Calculated properties

CaZn2O3 (I4/mmm) by rigid-ion Morse (force field) → bulk modulus B 140 GPa
AlB2 (P6/mmm, #191) by PBEsol → bulk modulus B 189 GPa; vs measured: bulk modulus 170 GPa
Ga2IrLi (Fm-3m, #225), at p = 12 GPa by PBEsol → bulk modulus B 197 GPa
zinc-blende InN by PBEsol → bulk modulus B 135 GPa; vs measured: InN (wurtzite, P63mc): bulk modulus 126 GPa
ordered HfTa0.5Nb0.5C2 (P4/mmm, #123) by PBEsol → bulk modulus B 291 GPa
NbTaRuC (P-6m2) by PBEsol → bulk modulus B 268 GPa
TaTiGe2 (P4/mmm, #123) by r2SCAN → bulk modulus B 141 GPa
ZnCd2Se3 (I-4m2, #119) by PBEsol → bulk modulus B 56 GPa
3C-SiC (F-43m), -2.4% biaxial strain in the (001) plane by PBEsol → bulk modulus B 251 GPa; vs measured: unstrained SiC (β, F-43m): bulk modulus 220 GPa
In3PAsSb (Imm2, #44) by PBEsol → bulk modulus B 54 GPa
ordered SrTe0.75Se0.25 (Pm-3m, #221) by PBEsol → bulk modulus B 37 GPa
hexagonal TiB2 by PBEsol → bulk modulus B 265 GPa; vs measured: bulk modulus 252 GPa (hexagonal, from single-crystal elastic constants)
Ca3PbTe4 (Pm-3m) by PBEsol → bulk modulus B 41 GPa
CdTi2 (I4/mmm, #139) by PBEsol → bulk modulus B 104 GPa
W2TaMo (P4mm, #99) by r2SCAN → bulk modulus B 278 GPa
Sc2InN3 (I-4m2, #119) by PBEsol → bulk modulus B 144 GPa
tetragonal MoSrO4 by PET-OMAD-S (machine-learned potential) → bulk modulus B 69 GPa; vs measured: bulk modulus 73 GPa
InAlN2 (P3m1) by PBEsol → bulk modulus B 162 GPa
Co6WTa (P-6m2, #187) by PET-OMat-S (machine-learned potential) → bulk modulus B 243 GPa
TiAl3-type Ni3Ta by PBEsol → bulk modulus B 245 GPa
T2-Al2MgC2 (P-3m1, #164), +1% uniaxial deformation along [11-20] by PBEsol → bulk modulus B 135 GPa
NbTi2B6 (R-3m, #166) by PBE → bulk modulus B 267 GPa
B2 GaNi by r2SCAN → bulk modulus B 177 GPa
ordered Hf0.5Zr0.5NbN2 (P-6m2, #187) by PET-MAD-S 1.6 (machine-learned potential) → bulk modulus B 239 GPa